Computed values

We ran harmonic transition-state theory on optB88-vdW//rev-vdW-DF2 on the Ni(111) surface reaction H* + Zn(C2H5)* → C2H6* + Zn* (remark: the same calculation in rev-vdW-DF2 missed its lab check on barriers) and found that its log10 of the forward rate constant in site⁻¹ s⁻¹ at 200 °C and unit coverages is -1.9, its log10 of the forward rate constant in site⁻¹ s⁻¹ at 300 °C and unit coverages is 0.7, its log10 of the forward rate constant in site⁻¹ s⁻¹ at 400 °C and unit coverages is 2.6 and its 300 °C reverse rate constant per site at unit coverages, log10(k/s⁻¹) is -0.5.
We ran LAK ΔSCF on r2SCAN geometries on the mean line of the regular O atoms 3 to 5.5 Å from the metal in the monoclinic HfO2(010) in a stack of monoclinic HfO2(010) between Mo(110) electrodes (remark: one small model of the interface; the oxide's binding energies are probably too high) and found that its binding energy of the oxygen 1s core level from the Fermi energy, calibrated using one experimental line is 531.06 eV.
When the reaction MoCl5 → MoCl4* + Cl* at a full inhibitor layer of trimethoxy(phenyl)silane (bound by SiPh(OMe)3 → SiC8H11O2* + CH3O*; 1.1 per nm²) on clean (100)-oriented TiN surface (lateral cell area: 1.78 nm²) is calculated with rev-vdW-DF2//r2SCAN+rVV10 (remark: not checked against measurements; its electronic state is in doubt), the apparent activation energy relative to the separated reactants is -5.20 eV, the ΔE‡ (from the adsorbed state) is 0.94 eV, the increase in TS energy caused by the inhibitor, relative to the uninhibited surface, each at its best site is -0.37 eV and the energy of the adsorbed products relative to the separated reactants is -5.79 eV.
We ran PBEsol ΔSCF on HSE06 geometries on a Ga atom (bonded to 5 O at 1.82 to 2.16 Å; 0.4 Å into the β-Ga2O3 from the interface) in a stack of non-crystalline SiO2 on the (-201) plane of beta-phase Ga2O3 (remark: atoms' shifts narrowly missed their lab check; one small model of the interface) and found that its Ga 2p BE shift vs. the mean BE inside β-Ga2O3 is -0.44 eV, its initial-state part of the Ga 2p shift (relative to the mean line inside the β-Ga2O3) is -0.59 eV and its final-state (screening) part of the Ga 2p shift (relative to the mean line inside the β-Ga2O3) is 0.15 eV.
When Hf0.5Zr0.5O2, tetragonal, S.G. P42/nmc, cation sites 6.25% Sc and 3.12% W (σ = 0, single SQS configuration, Zr15Hf14Sc2WO64) is calculated with r²SCAN (remark: not checked against measurements), the shortest axis of the pseudocubic unit cell is 5.074 Å, the intermediate edge length of the pseudocubic cell is 5.076 Å and the longest edge of the pseudocubic cell is 5.214 Å.
We ran HISS on Mg on Si's site in 4H-SiC (space group P63mc) (on the quasi-cubic site of Si, net spin 2 μB at charge 0 and 1 μB at charge -1) (remark: such values missed their lab check) and found that its emission FWHM at 0 K for electron capture in charge state 0 is 0.43 eV and its PL band width W(0 K) for hole capture by the -1 state is 0.39 eV.
When defect complex V_O + 2 H near the heterointerface of an amorphous Al2O3 film on amorphous InGa3Zn2O8 (4.9 Å deep in a-InGa3Zn2O8, measured from interface 1) is calculated with r²SCAN (remark: one site in one model; a lower structure may be missing; the passivant doesn't stay bonded at the defect; not checked against measurements), the energy released on binding 2 free H atoms at constant charge +2 is 5.44 eV.
We ran transition-state theory on r2SCAN+rVV10 on one Xe atom in a-SiCN:H (39 at.% H, Si36N22C28H54) (at the bottleneck of one simulation cell, centered 1.57 Å from the nearest atom of the unperturbed glass, shortest guest–host contact Xe···H 2.81 Å) (remark: not checked against measurements; the glass is a bond-switching model; uncertain by an order of magnitude or more; a real film may be far more permeable) and found that its log10 permeability coefficient (mol m⁻¹ s⁻¹ Pa⁻¹) for that cell at 25 °C, dilute gas is -22.9, its log10 permeability coefficient (mol m⁻¹ s⁻¹ Pa⁻¹) for that cell at 200 °C, dilute gas is -19.6 and its log10 permeability coefficient (mol m⁻¹ s⁻¹ Pa⁻¹) for that cell at 400 °C, dilute gas is -18.0.
We ran transition-state theory on r2SCAN+rVV10 on the reaction O-H* + Hf(MeCp)2Me2 → O-Hf(MeCp)2Me* + CH4 (Hf(MeCp)2Me2 = dimethylbis(methylcyclopentadienyl)hafnium) on model SiOCH: methylated a-SiO2, 2.8 Si-CH3 nm⁻², 1.4 OH nm⁻² (10 Pa gas pressure, 1.45 nm² cell) (remark: this method missed its lab check on sticking probabilities; one patch of a glass that a learned potential made; the slab may have a lower form) and found that its Arrhenius activation energy referenced to the adsorbed state at 250 °C is 0.36 eV, its log10 of the pre-exponential factor for the reaction from the adsorbed state in s⁻¹ at 250 °C is 11.2, its log10[k(250 °C)/s⁻¹] for the adsorbed precursor state reacting is 7.8, its log10 of the rate constant of the reverse reaction in s⁻¹ at 250 °C is -12.3 and its log10 γ (γ = reaction probability per collision) at 250 °C is -3.2.
When a Hf atom (bonded to 4 I, and to 4 W of the surface) of intact adsorbed HfI4 on bare W(110) (coverage 0.88 per nm²) is calculated with PBEsol ΔSCF on r2SCAN+rVV10 geometries (remark: its lab check passed, but had no case like this; partly dissociated, with a bond stretched by over 18%; its calibration, in a metal, may not carry over; less sure for a transition metal in a compound), the binding energy Eb of the hafnium 4f7/2 level with respect to the Fermi energy after calibration to one experimental line is 14.93 eV.
We ran optB88-vdW//rev-vdW-DF2 on Si2H6_ad → SiH3SiH2_ad + H_ad on RhSi(011) (MnP-type, Si-terminated, axes b < a < c) (remark: not checked against measurements; an adsorbate has partly split) and found that its reaction energy with each species adsorbed separately is -1.08 eV.
When substitutional antimony on the gallium site (SbGa) in monoclinic indium gallium zinc oxide InGaZnO4 (space group P2/m) (Ga and Zn ordered in rows, charge +1, spin 1/2, about Cs symmetry, nucleus: Sb with 5 O at 1.94 to 2.15 Å, part of the defect and with the most spin) is calculated with r2SCAN on HSE06 geometries (remark: this charge is never the stable one; the isotropic part lacks core polarization; in a test radical the isotropic part was over 25% off the all-electron value), the isotropic HFCC a_iso of antimony-121 is 10270 MHz and the anisotropic ¹²¹Sb hyperfine constant b (A∥ = a + 2b) is 75.6 MHz.